Q: What does r2SCAN+rVV10 give for R-3m Al4C3(0001) on P63mc ZnO(0001)B, fit 2?
A: The work of separation is 2.50 J/m², the shortest distance across is 1.82 Å and the interface dipole is -1.97 eV.

Task: estimate the r2SCAN+rVV10 result for Pnnm Bi2O2S(021) on a R-3m Ba2PCl(0001) substrate.
Answer: work of separation 0.307 J/m², shortest distance across 2.66 Å and interface dipole -0.508 eV

Q: What does r2SCAN+rVV10 give for C2/m NbSb2(20-1) on R-3m Sb2Te3(0001) (remark: this method failed a lab check: work of separation)?
A: The work of separation is 0.380 J/m².

Q: What does HSE06 with spin–orbit coupling give for the GaAsP (P fraction 0.6875)/AlGaAs (Al fraction 0.1875) interface on GaAs(001)?
A: The electron barrier from the first layer into the second is -0.0544 eV, the hole barrier from the first layer into the second is -0.0681 eV, the calculated first layer's gap is 1.66 eV and the calculated second layer's gap is 1.53 eV.

Q: What does a dielectric-dependent hybrid with spin–orbit coupling give for the β-(Al0.375Ga0.625)2O3/β-AlGaO3 interface on β-Al1.5Ga0.5O3(−201) (remark: this method failed a lab check: barrier for holes)?
A: The hole barrier from the first layer into the second is 0.0837 eV.

Q: What does HSE06 with spin–orbit coupling give for the In0.3125Al0.6875As0.4375Sb0.5625/Al0.625Ga0.375As0.125Sb0.875 interface on InAs(001)?
A: The electron barrier from the first layer into the second is 0.212 eV, the hole barrier from the first layer into the second is -0.180 eV, the calculated first layer's gap is 1.31 eV and the calculated second layer's gap is 1.35 eV.

Task: estimate the r2SCAN with HSE06 band edges result for the Nb/AlGaAs2(110) metal-semiconductor junction (remark: this method failed a lab check: a barrier's change between two contacts on one III–V crystal; this method failed a lab check: a barrier's change between two nitrides or other such compounds on Si or Ge).
Answer: electron barrier 0.643 eV and hole barrier 1.10 eV

Q: What does r2SCAN+rVV10 give for I4/mmm SrGa4(112) on a Fm-3m NbN(100) substrate?
A: The work of separation is 1.46 J/m², the shortest distance across is 2.24 Å and the contact potential is 0.732 eV.

Task: estimate the r2SCAN+rVV10 with HSE06 band edges result for the C2/m Al2O3(100)/Pnma LaYO3(100) heterojunction.
Answer: valence offset (film less substrate) -0.523 eV and conduction offset (film less substrate) -0.240 eV

Task: estimate the r2SCAN+rVV10 result for Pnma Co2Si(001) on a Pmc2_1 ScAlN2(100) [wurtzite (11-20)] substrate (remark: this method failed a lab check: work of separation).
Answer: work of separation 2.04 J/m²

Q: What does r2SCAN+rVV10 with HSE06 band edges give for monolayer ZrSeS stacked on monolayer antimonene (remark: unreliable, as it has next to no gap)?
A: The electron barrier from the lower sheet into the upper is -1.27 eV.

Q: What does r2SCAN+rVV10 with HSE06 band edges give for the P4/nmm Bi2OS2(001)/Pnma BaH2(100) heterojunction?
A: The valence offset (film less substrate) is 0.911 eV and the conduction offset (film less substrate) is -2.03 eV.

Task: estimate the r2SCAN+rVV10 with HSE06 band edges result for the R-3c InF3(01-12)/Pn-3m Cu2O(111) heterojunction.
Answer: valence offset (film less substrate) -4.87 eV and conduction offset (film less substrate) -0.385 eV

Task: estimate the r2SCAN result for V6Ga2H [P-4m2].
Answer: shear modulus 81 GPa and Young's modulus 201 GPa

Task: estimate the r2SCAN+rVV10 with HSE06 band edges result for R3c ZnSnO3(11-20) contacted by Fm-3m Al(100) (remark: this method failed a lab check: a barrier's change between two metals on one substrate).
Answer: electron barrier -0.182 eV and hole barrier 3.33 eV

Task: estimate the r2SCAN+rVV10 result for P2_12_12_1 KAs(001) on a P-3m1 MgBr2(0001) substrate.
Answer: work of separation 0.164 J/m², shortest distance across 3.26 Å and interface dipole -0.255 eV

Q: What does r2SCAN+rVV10 give for R-3c ScBO3(10-14) on a P4_2/mnm TiO2(100) substrate?
A: The work of separation is 0.979 J/m², the shortest distance across is 1.98 Å and the interface dipole is -0.0443 eV.

Task: estimate the r2SCAN+rVV10 with HSE06 band edges result for TiAl(101) in contact with HfO2(110) (polar orthorhombic hafnia type).
Answer: electron barrier 1.86 eV

Q: What does r2SCAN+rVV10 with HSE06 band edges give for the P-4m2 InGaP2(001) [zincblende (100)]/Pnma SrSnO3(010) heterojunction, fit 3?
A: The valence offset (film less substrate) is 1.41 eV and the conduction offset (film less substrate) is -0.384 eV.

Q: What does r2SCAN+rVV10 give for R-3m RbNdSe2(0001) on a Cmcm La3TaO7(110) substrate?
A: The work of separation is 1.12 J/m², the shortest distance across is 2.53 Å and the interface dipole is -1.68 eV.

Q: What does r2SCAN+rVV10 with HSE06 band edges give for Imma Ca3GeO(110) on P63/mmc BN(0001)?
A: The valence offset (film less substrate) is 3.64 eV and the conduction offset (film less substrate) is -1.27 eV.

Q: What does r2SCAN+rVV10 with HSE06 band edges give for P-3m1 Cs2PtC2(10-10) on Fm-3m BaF2(111)?
A: The valence offset (film less substrate) is 6.72 eV and the conduction offset (film less substrate) is -0.597 eV.

Task: estimate the r2SCAN+rVV10 result for P63/mmc WSe2(0001) on I41/amd BaCu2O2(100).
Answer: work of separation 0.525 J/m², shortest distance across 2.45 Å and interface dipole 0.376 eV

Task: estimate the r2SCAN+rVV10 result for Cmce Ga(111) on a Cmcm NaAlF4(010) substrate.
Answer: shortest distance across 2.79 Å and interface dipole 0.509 eV

Task: estimate the r2SCAN+rVV10 result for Pm-3m ZrIr3(100) on a Fm-3m MgSe(100) substrate, fit 2 (remark: this method failed a lab check: work of separation).
Answer: work of separation 1.82 J/m²

Task: estimate the r2SCAN+rVV10 result for Fm-3m Ag(111) on a Pnma SrTa2O6(100) substrate (remark: this method failed a lab check: work of separation).
Answer: work of separation 0.576 J/m²

Task: estimate the r2SCAN+rVV10 result for Pm-3m CoGa(110) on an I4mm BaSrTi2O6(100) [perovskite (110)] substrate (remark: this method failed a lab check: work of separation).
Answer: work of separation 1.05 J/m²

Q: What does r2SCAN+rVV10 give for C2/m Pt3Si(11-1) on a Pnna SnWO4(010) substrate (remark: this method failed a lab check: work of separation)?
A: The work of separation is 1.16 J/m².

Task: estimate the r2SCAN+rVV10 result for P-31c Ti3O(10-10) on a Pmc2_1 AlGaN2(010) [wurtzite (10-10)] substrate.
Answer: shortest distance across 1.91 Å and interface dipole -0.412 eV

Task: estimate the r2SCAN+rVV10 result for I4_1/amd Mo2N(101) on a R-3m YOF(0001) substrate.
Answer: shortest distance across 2.18 Å and interface dipole 1.23 eV

Task: estimate the r2SCAN+rVV10 result for Fm-3m Pt(100) on I-42m Ag2ZnSnS4(001).
Answer: shortest distance across 2.32 Å and interface dipole 1.47 eV

Q: What does r2SCAN+rVV10 give for P21/m MoTe2(001) on I4/mcm Mo5Si3(110)?
A: The work of separation is 1.44 J/m², the shortest distance across is 2.66 Å and the contact potential is 0.228 eV.